Computed values

r2SCAN meta-GGA predicts that a Zn atom (bonded to 4 O; to 5 O without the defect; 3.34 Å from the defect) at interstitial H (charge -1; as H on metal; nearest metals Zn at 1.7 Å, In at 2.1 Å, In at 3.0 Å, Zn at 3.3 Å and In at 3.9 Å) in amorphous In-Zn oxide (In:Zn = 2:1) (remark: not checked against measurements; a learned potential made the glass; usually not the lowest form at this charge; without the cell's charged background, about 0.2 eV higher per unit of positive charge; with the core hole its sign may differ) has an initial-state Zn 1s core-level shift (CLS) from the mean Zn binding energy in the defect-free film of -0.05 eV and a Zn 1s binding energy shift without final-state effects, relative to the same atom in the absence of the defect of 0.05 eV. r2SCAN meta-GGA gives a Zn atom (bonded to 5 O; 3.79 Å from the defect) at an O vacancy (charge 0; the missing O was bonded to 2 In and 2 Zn; nearest metals In at 1.5 Å, Zn at 1.8 Å, Zn at 2.2 Å, Ga at 3.0 Å and In at 3.1 Å) in non-crystalline In–Ga–Zn oxide with [In]:[Ga]:[Zn] = 1:1:4 (remark: not checked against measurements; a learned potential made the glass; with the core hole its sign may differ) an initial-state Zn 1s core-level shift (CLS) from the mean Zn binding energy in the defect-free film of -0.39 eV and a Zn 1s binding energy shift without final-state effects, relative to the same atom in the absence of the defect of 0.18 eV. r2SCAN meta-GGA predicts that a Zn atom (bonded to 4 O; 2.60 Å from the defect) at an O vacancy with one H 4.2 Å away (charge +1; as H on metal; the missing O was bonded to 3 In and 1 Zn; the metals nearest to the vacant site are In at 2.0 Å, In at 2.3 Å, In at 2.5 Å, Zn at 2.6 Å and Zn at 2.6 Å) in amorphous indium-zinc oxide (1:1 In:Zn) (remark: not checked against measurements; a learned potential made the glass; without the cell's charged background, about 0.2 eV higher per unit of positive charge; with the core hole its sign may differ) has an initial-state Zn 1s core-level shift (CLS) from the mean Zn binding energy in the defect-free film of 0.02 eV and a Zn 1s binding energy shift without final-state effects, relative to the same atom in the absence of the defect of -0.15 eV. r2SCAN meta-GGA gives a Zn atom (bonded to 6 O; to 5 O without the defect; 2.54 Å from the defect) at interstitial H (charge -1; as a hydroxyl; nearest metals Zn at 2.5 Å, Zn at 2.5 Å, Zn at 2.7 Å, Ga at 2.8 Å and In at 3.1 Å) in amorphous In-Ga-Zn oxide (In:Ga:Zn = 1:1:2) (remark: not checked against measurements; a learned potential made the glass; it may ionize in a larger cell; metals trap two of the electrons, and in HSE06 such forms are almost never as stable as charge +1; includes a lasting rearrangement of the glass; without the cell's charged background, about 0.2 eV higher per unit of positive charge; with the core hole its sign may differ) an initial-state Zn 1s core-level shift (CLS) from the mean Zn binding energy in the defect-free film of 0.02 eV and a Zn 1s binding energy shift without final-state effects, relative to the same atom in the absence of the defect of -0.39 eV.